Calculated properties

## Th$_{2}$SbON [P3m1, trigonal]
r2SCAN+rVV10 results
cell volume per atom: 21.4 A^3/atom